MgPbS₃Sn (space group #156), at the lattice parameters of PbCdSnS₃ | HSE03 | theoretical minimum direct energy gap 0.743 eV
LiNi₉Pd₂ (space group #164) | PBEsol | C13 104.7 GPa | C33 357.6 GPa | C44 76.11 GPa | largest local magnetic moment (spin contribution) 0.623 Bohr magnetons | ν_VRH 0.296 | longitudinal acoustic velocity (polycrystalline average) 5.846 km s⁻¹
Zn2GeSiN4 (space group I-4) | evGW0@r²SCAN | theoretical band gap 4.42 eV
NiTi₂ (space group #140), at the lattice parameters of Hf₂Ni | PBEsol | frequency of the lowest Γ-point optical mode (negative values denote imaginary frequencies) 65.42 cm^-1
AuPSe₂ (space group #1) | LDA | electronic density of states near the Fermi level (within about 0.4 eV) 0.246 states/eV per atom
Si₂Te (space group #63) | LDA | mean atomic volume 24.7 Å³ per atom
CdPbSTe (space group #156) | r2SCAN | volumetric mass density 5.806 g/cc | average nearest-neighbor distance 2.773 Å | a 4.265 Å | c lattice constant 8.703 Å | average nearest-neighbor distance at the 4-coordinate Pb site 3.096 Å
Mg2Cd3ZnO6 (space group C2) | LDA (remark: doubtful: it includes the strain energy of another functional's geometry) | enthalpy of formation -1.78 eV per atom
Ag₂CdGeSe₂Te₂ (space group #42) | HSE06 (remark: doubtful: it includes the strain energy of another functional's geometry) | enthalpy of formation -0.32 eV per atom
CuNbZn (space group #63), at the lattice parameters of NbIrZn | HSE06 | theoretical band gap 0.00 eV
Rb₂ScSe₄Y (space group #10), uniaxial [001] strain of -1.2% | GW (G0W0 from PBEsol) | theoretical minimum direct energy gap 3.065 eV
Al₃C₂NTi₆ (space group #8) | PBEsol | frequency of the lowest Γ-point optical mode (negative values denote imaginary frequencies) 170.6 cm^-1
germanium (space group #55) | r2SCAN | volumetric mass density 5.077 g/cc | average nearest-neighbor distance 2.436 Å | a 7.603 Å | b 12.44 Å | c lattice constant 4.018 Å | average nearest-neighbor distance at the 4-coordinate Ge site 2.461 Å [measured: Ge (fcc, Fd-3m): density = 5.32 g/cm³ (293 K)]
CsCdGaCl6 (space group P312) | MACE-MPA-0+D3(BJ) (machine-learned potential) | C44 6.87 GPa | ν_VRH 0.321 | longitudinal acoustic velocity (polycrystalline average) 2.990 km s⁻¹ | polycrystalline transverse sound velocity 1.535 km s⁻¹ | θD from the mean sound velocity 160.9 K
CrMnNb₂ (space group #225), uniaxial [001] strain of +1% | PBEsol (remark: without LO-TO splitting) | ω_max(Γ) 267 cm^-1
TiSnO4 (space group I-4m2), +4.5% biaxial strain in the (001) plane | r2SCAN | mean atomic volume 13.2 Å³ per atom